{"formula": "Gd2AgZn", "sg": "P4/mmm", "case": "(110) surface, 10.1 Å film", "xc": "PBEsol+U+SOC", "remark": "doubtful: it includes the strain energy of another functional's geometry", "surface energy σ [J/m2]": 1.11}
{"formula": "2H-MoTe₂", "sg": "P6₃/mmc, no. 194", "case": "P-for-Mo substitution, 1 out of 8", "xc": "r2SCAN+rVV10", "energy of substitution [eV]": 2.95}
{"formula": "Y2SbTe", "sg": "R-3m", "case": "(11-20) surface, 6.5 Å film", "xc": "r2SCAN meta-GGA", "work function Φ [eV]": 3.40}
{"formula": "tetragonal FeNi₅W₂", "sg": "I4/mmm, no. 139", "xc": "MACE-MPA-0 (machine-learned potential)", "atomic volume [Å3/atom]": 11.9}
{"formula": "NaSnBr₃", "case": "2D sheet", "xc": "DFT (PBEsol)", "ionization potential [eV]": 6.25}
{"formula": "rhombohedral La₂Se₃", "sg": "R3̄c, no. 167", "xc": "HSE06 hybrid DFT", "atomic volume [Å3/atom]": 33.4}
{"formula": "(110)-oriented tetragonal Nb₂VAu surface", "sg": "P4/mmm, no. 123", "case": "4.6 Å thick", "xc": "r2SCAN+SOC", "surface energy σ [J/m2]": 1.88}
{"formula": "(100)-oriented monoclinic FePd₆Zn₅ surface", "sg": "C2/m, no. 12", "case": "6.5 Å thick", "xc": "HSE06 hybrid DFT", "work function Φ [eV]": 4.57}